Computed values

- V6Mo3W (Amm2): optB88-vdW density of states within about 0.4 eV of the Fermi level 1.064 states/eV per atom
- Mg₂ScTi₃C₂Sn₂ (Fmmm): LDA density of states within about 0.4 eV of the Fermi level 0.683 states/eV per atom
- V2Au (P-1): r²SCAN+D3(BJ)-ATM+SOC density of states within about 0.4 eV of the Fermi level 0.968 states/eV per atom
- PtPd3Mn4 (I4/mmm), -1.2% uniaxial strain along [100]: r²SCAN density of states within about 0.4 eV of the Fermi level 0.336 states/eV per atom, highest zone-centre vibration of the computed cell 235.7 cm⁻¹, largest spin moment on one atom 4.199 μB, energy relative to the unstrained cell 0.962 meV/atom, uniaxial stress, positive in tension -1.641 GPa